DFT results

compound; space group; system; functional; remark; surface formation energy [J m-2]
Hf2TiC3; P-3m1, no. 164; (10-10) facet, 8.3 Å thick film; DFT (PBEsol); -; 4.19
Ti2PtNiSi2; Pmn21, no. 31; (100) facet, 7.4 Å thick film; PET-OMat-S (machine-learned potential); -; 2.24
LaPtGe; I41md, no. 109; (110) facet, 6.1 Å thick film; DFT (PBEsol); doubtful: it includes the strain energy of another functional's geometry; 1.14
Th2Al; I4/mcm, no. 140; (101) facet, 6.7 Å thick film; r2SCAN meta-GGA; -; 1.30